{"compound": "TiO2(110) (rutile, clean surface)", "system": "surface Ti atom (bonded to 5 O, and to O of the adsorbate; 1.3 Å below the adsorbate-free surface's top heavy atom; one of 2 alike) beside reacted acetic acid (split into C2H3O2 (on Ti) and H (on O)), coverage = 0.87/nm2", "method": "r2SCAN ΔSCF on r2SCAN+rVV10 geometries", "remark": "other products may be lower; less sure for a transition metal in a compound", "Ti 2p3/2 core-level shift excluding final-state screening, relative to the same line of the substrate [eV]": 0.19}
{"compound": "gas-phase abstraction from Cu(dmap)2 by atomic H to form Cu(CH3N(CH3)CH2C(CH3)O)(dmap) and H2", "system": "dmap: 1-dimethylamino-2-propoxide", "method": "transition-state theory with Eckart tunneling on PBE0-D3(BJ)//ωB97X-D3(BJ)", "remark": "not checked against measurements; spin-contaminated", "log10(k_∞/cm³ molecule⁻¹ s⁻¹) at 100 °C": -10.1, "log10(k_∞/cm³ molecule⁻¹ s⁻¹) at 200 °C": -10.2, "log10(k_∞/cm³ molecule⁻¹ s⁻¹) at 300 °C": -10.3, "log10(k_∞/cm³ molecule⁻¹ s⁻¹) at 400 °C": -10.3}
{"compound": "wurtzite GaN", "space_group": "P63mc", "system": "S on N's site next to a vacancy of Ga, in its lowest form at each charge", "method": "r²SCAN", "remark": "the spin is unsure; its two charges lie on unlike sites or axes; not checked against measurements", "(0/1+) thermodynamic transition level above the valence band edge [eV]": 0.64, "pressure coefficient of the energy separation from the VBM up to the (+1/0) level [meV/GPa]": -6, "pressure coefficient of E_C − ε(+1/0) [meV/GPa]": 42}
{"compound": "InP(110) surface carrying 20.4 adsorbed fluorine atoms per nm², with no adsorbates beforehand", "system": "cell area 1.47 nm²", "method": "rev-vdW-DF2//r2SCAN+rVV10", "remark": "a rebuilt layer, which a real surface needn't reach; r2SCAN+rVV10 missed its lab check on level shifts", "ΔE_vac vs. the unmodified surface (referenced to the potential deep in the slab) [eV]": 1.10}